DFT results

CaYGaSe4 (Pnma) / r²SCAN+rVV10 / ΔEf: -1.7 eV/atom